Simulation summary

Crystal, Space group, System, Theory, Remark, γ_surf [J/m^2], experiment
ordered Ge0.5Si0.5O2, P-42_1m, "(001) facet, 16.7 Å slab", PBE, doubtful: it includes the strain energy of another functional's geometry, 2.3, -
ordered TiGa0.5Al0.5, Pmmm, "(110) facet, 11.6 Å slab", PW91, doubtful: it includes the strain energy of another functional's geometry, 1.6, -
ordered Ta0.5Nb0.5Te4, P422, "(100) facet, 13.0 Å slab", CHGNet 0.3.0 (machine-learned potential), -, 0.0, -
ScLuPCl, R3m, "(11-20) facet, 5.7 Å slab", PBEsol, -, 1.1, -
magnesium oxide (MgO), Fm-3m, "(110) facet, 9.0 Å slab", PBEsol, doubtful: it includes the strain energy of another functional's geometry, 2.3, MgO (Fm-3m): surface energy = 1.2 J/m² (experimental)
MoTiN2, P-6m2, "(11-20) facet, 4.3 Å slab", LDA, doubtful: it includes the strain energy of another functional's geometry, 3.3, -
CaC2-type barium peroxide, -, "(001) facet, 10.4 Å slab", MS2, doubtful: it includes the strain energy of another functional's geometry, 0.3, -
delta-TiH2, Fm-3m, "(110) surface, 6.2 Å film", RPBE, doubtful: it includes the strain energy of another functional's geometry, 1.6, -
Rh3Te2, Cmcm, "(100) facet, 3.7 Å slab", PBEsol, -, 0.7, -
Cs2O, R-3m, "(11-20) surface, 10.7 Å film", PBE+D3(BJ), doubtful: it includes the strain energy of another functional's geometry, 0.2, -
Re2MoTi, Fm-3m, "(110) facet, 8.8 Å slab", PBE, -, 3.0, -
ordered In0.5Ga0.5Se0.5Te0.5, C2, "(100) facet, 8.4 Å slab", MACE-MPA-0 (machine-learned potential), -, 0.1, -